Cs2ThSnTe4 (space group No. 10)
functional: r2SCAN+rVV10
mean Bader atomic volume of cesium: 41.0 Å³
mean Bader atomic volume of thorium: 24.7 Å³
mean Bader atomic volume of tin: 26.7 Å³
mean Bader atomic volume of tellurium: 49.0 Å³